Relaxed structures from a DFT study of hexafluoroacetylacetone (enol) adsorbed on bare Cu(100)

They can include metastable forms and reference structures, such as a clean host or a free molecule. Learned potentials proposed many of the starting structures, and made any amorphous part.

A slab (C5Cu64F6H2O2), relaxed in r2SCAN+rVV10 with the first 32 atoms held:
79
Lattice="10.07 0 0 0 10.07 0 0 0 26" pbc="T T F"
Cu 1.259 1.259 5
Cu 3.776 1.259 5
Cu 6.294 1.259 5
Cu 8.811 1.259 5
Cu 1.259 3.776 5
Cu 3.776 3.776 5
Cu 6.294 3.776 5
Cu 8.811 3.776 5
Cu 1.259 6.294 5
Cu 3.776 6.294 5
Cu 6.294 6.294 5
Cu 8.811 6.294 5
Cu 1.259 8.811 5
Cu 3.776 8.811 5
Cu 6.294 8.811 5
Cu 8.811 8.811 5
Cu 0 0 6.78
Cu 2.518 0 6.78
Cu 5.035 0 6.78
Cu 7.553 0 6.78
Cu 0 2.518 6.78
Cu 2.518 2.518 6.78
Cu 5.035 2.518 6.78
Cu 7.553 2.518 6.78
Cu 0 5.035 6.78
Cu 2.518 5.035 6.78
Cu 5.035 5.035 6.78
Cu 7.553 5.035 6.78
Cu 0 7.553 6.78
Cu 2.518 7.553 6.78
Cu 5.035 7.553 6.78
Cu 7.553 7.553 6.78
Cu 1.263 1.248 8.559
Cu 3.787 1.274 8.577
Cu 6.293 1.283 8.575
Cu 8.809 1.268 8.564
Cu 1.26 3.773 8.551
Cu 3.813 3.78 8.602
Cu 6.293 3.793 8.633
Cu 8.786 3.78 8.582
Cu 1.257 6.303 8.553
Cu 3.784 6.28 8.573
Cu 6.299 6.263 8.609
Cu 8.793 6.275 8.589
Cu 1.256 8.811 8.569
Cu 3.762 8.806 8.556
Cu 6.294 8.807 8.561
Cu 8.818 8.816 8.563
Cu 2.517 0.001 10.304
Cu 0.037 2.511 10.283
Cu 2.501 2.519 10.292
Cu 0.038 5.034 10.286
Cu 2.477 5.034 10.289
Cu 0.006 7.547 10.303
Cu 2.51 7.551 10.298
Cu 5.01 7.584 10.288
Cu 7.569 7.585 10.283
Cu 5.019 10.034 10.274
Cu 0.004 10.066 10.298
Cu 7.551 10.066 10.289
Cu 4.995 2.449 10.386
Cu 7.612 2.476 10.369
Cu 4.947 5.088 10.412
Cu 7.639 5.071 10.473
C 7.034 2.775 12.261
O 5.43 5.267 12.32
O 5.601 2.653 12.362
C 7.538 4.128 12.509
H 5.26 3.554 12.587
C 6.728 5.261 12.552
F 6.818 7.643 12.724
F 7.247 0.496 12.91
H 8.553 4.211 12.877
C 7.631 1.76 13.208
F 8.979 1.791 13.172
C 7.243 6.484 13.293
F 8.582 6.541 13.358
F 7.265 1.971 14.484
F 6.771 6.488 14.546

A slab (C5Cu64F6H2O2), relaxed in rev-vdW-DF2 with the first 32 atoms held:
79
Lattice="10.204 0 0 0 10.204 0 0 0 26.3458" pbc="T T F"
Cu 1.276 1.276 5.066
Cu 3.826 1.276 5.066
Cu 6.378 1.276 5.066
Cu 8.928 1.276 5.066
Cu 1.276 3.826 5.066
Cu 3.826 3.826 5.066
Cu 6.378 3.826 5.066
Cu 8.928 3.826 5.066
Cu 1.276 6.378 5.066
Cu 3.826 6.378 5.066
Cu 6.378 6.378 5.066
Cu 8.928 6.378 5.066
Cu 1.276 8.928 5.066
Cu 3.826 8.928 5.066
Cu 6.378 8.928 5.066
Cu 8.928 8.928 5.066
Cu 0 0 6.87
Cu 2.551 0 6.87
Cu 5.102 0 6.87
Cu 7.653 0 6.87
Cu 0 2.551 6.87
Cu 2.551 2.551 6.87
Cu 5.102 2.551 6.87
Cu 7.653 2.551 6.87
Cu 0 5.102 6.87
Cu 2.551 5.102 6.87
Cu 5.102 5.102 6.87
Cu 7.653 5.102 6.87
Cu 0 7.653 6.87
Cu 2.551 7.653 6.87
Cu 5.102 7.653 6.87
Cu 7.653 7.653 6.87
Cu 1.265 1.278 8.663
Cu 3.83 1.276 8.66
Cu 6.389 1.272 8.668
Cu 8.929 1.277 8.68
Cu 1.299 3.844 8.697
Cu 6.365 3.83 8.676
Cu 8.925 3.815 8.668
Cu 3.826 3.856 8.697
Cu 1.312 6.375 8.718
Cu 6.35 6.376 8.685
Cu 8.931 6.378 8.664
Cu 1.288 8.922 8.683
Cu 3.822 8.892 8.713
Cu 6.363 8.918 8.685
Cu 8.932 8.945 8.663
Cu 3.811 6.378 8.751
Cu 0.002 0.007 10.434
Cu 2.552 0.044 10.423
Cu 5.101 0.018 10.425
Cu 7.652 0 10.439
Cu 0.005 2.548 10.436
Cu 2.553 2.516 10.419
Cu 5.109 2.515 10.416
Cu 7.657 2.548 10.432
Cu 7.664 5.103 10.411
Cu 10.175 5.089 10.4
Cu 7.689 7.666 10.406
Cu 10.168 7.674 10.413
Cu 5.15 5.041 10.525
Cu 2.487 7.745 10.544
Cu 5.174 7.697 10.511
Cu 2.512 5.019 10.613
C 4.819 5.638 12.429
O 4.949 7.073 12.502
O 2.361 7.285 12.495
C 3.454 5.145 12.662
C 2.336 5.983 12.733
H 4.025 7.423 12.698
H 3.36 4.126 13.039
F 10.149 5.978 12.99
F 7.097 5.429 13.144
F 5.786 3.683 13.382
C 5.819 5.043 13.408
F 1.01 4.144 13.542
C 1.111 5.494 13.505
F 5.564 5.421 14.688
F 1.179 5.934 14.782

A slab (C5Cu64F6H2O2), relaxed in vdW-DF2 with the first 32 atoms held:
79
Lattice="10.6168 0 0 0 10.6168 0 0 0 27.4118" pbc="T T F"
Cu 1.327 1.327 5.271
Cu 3.981 1.327 5.271
Cu 6.636 1.327 5.271
Cu 9.289 1.327 5.271
Cu 1.327 3.981 5.271
Cu 3.981 3.981 5.271
Cu 6.636 3.981 5.271
Cu 9.289 3.981 5.271
Cu 1.327 6.636 5.271
Cu 3.981 6.636 5.271
Cu 6.636 6.636 5.271
Cu 9.289 6.636 5.271
Cu 1.327 9.289 5.271
Cu 3.981 9.289 5.271
Cu 6.636 9.289 5.271
Cu 9.289 9.289 5.271
Cu 0 0 7.148
Cu 2.655 0 7.148
Cu 5.308 0 7.148
Cu 7.963 0 7.148
Cu 0 2.655 7.148
Cu 2.655 2.655 7.148
Cu 5.308 2.655 7.148
Cu 7.963 2.655 7.148
Cu 0 5.308 7.148
Cu 2.655 5.308 7.148
Cu 5.308 5.308 7.148
Cu 7.963 5.308 7.148
Cu 0 7.963 7.148
Cu 2.655 7.963 7.148
Cu 5.308 7.963 7.148
Cu 7.963 7.963 7.148
Cu 1.313 1.323 9.007
Cu 3.984 1.327 8.999
Cu 6.65 1.329 9.01
Cu 9.291 1.328 9.029
Cu 1.345 3.99 9.03
Cu 3.991 4.018 9.048
Cu 6.614 3.995 9.036
Cu 9.28 3.964 9.012
Cu 6.595 6.629 9.048
Cu 9.293 6.633 9.005
Cu 1.35 9.279 9.037
Cu 6.619 9.282 9.027
Cu 9.296 9.313 9.002
Cu 1.377 6.64 9.08
Cu 3.969 6.641 9.137
Cu 3.973 9.243 9.077
Cu 0.002 0.007 10.848
Cu 5.31 0.037 10.833
Cu 7.963 0.001 10.85
Cu 2.656 0.058 10.837
Cu 0.002 2.646 10.85
Cu 2.652 2.608 10.827
Cu 5.314 2.609 10.827
Cu 7.966 2.647 10.845
Cu 7.988 5.306 10.815
Cu 10.585 5.282 10.798
Cu 8.013 7.981 10.805
Cu 10.568 7.99 10.812
Cu 5.416 8.06 10.918
Cu 2.596 5.178 10.956
Cu 5.359 5.217 10.996
Cu 2.557 8.096 11
C 4.997 5.882 12.95
O 5.224 7.341 12.96
O 2.541 7.631 13.007
H 4.377 7.761 13.244
C 3.614 5.487 13.288
F 0.104 6.314 13.444
C 2.533 6.357 13.355
F 7.316 5.612 13.597
H 3.491 4.487 13.682
F 5.935 3.904 13.935
C 6.014 5.282 13.919
C 1.261 5.899 14.089
F 1.168 4.535 14.228
F 5.829 5.703 15.218
F 1.216 6.444 15.344
